{"compound": "Ag2Se", "space_group": "Cmcm", "method": "DFT-HSE06", "remark": "doubtful: it includes the strain energy of another functional's geometry", "ΔE relative to P212121 [meV atom⁻¹]": 53.11}